Computed values

DFT-PBEsol gives ReFeB2 [Amm2] a net magnetic moment of 0.4 μB per atom. vdW-DF-C09 gives Hf2CrN3 [Immm, #71] a net magnetic moment of 0.4 μB per atom. DFT-r2SCAN predicts that CaMn2As2 [P-3m1, #164] (remark: not the ground state) has a net magnetic moment of 2.0 μB per atom. DFT-r2SCAN predicts that RuCu2Ag [F-43m, #216] has a net magnetic moment of 0.5 μB per atom. WC gives hexagonal Ni3In a net magnetic moment of 0.1 μB per atom. vdW-DF gives Mn5Cu [Cmmm, #65] (remark: doubtful: the run may have ended in a false, metastable or unconverged electronic or spin state) a net magnetic moment of 0.0 μB per atom. DFT-HSE06 gives CrAg3Se4 [P-43m, #215] (remark: doubtful: the cell isn't fully relaxed) a net magnetic moment of 0.2 μB per atom. r2SCAN+rVV10 gives Zn5NiO6 [C2/m, #12] (+4.5% [100]/[010] shear strain) a net magnetic moment of 0.2 μB per atom.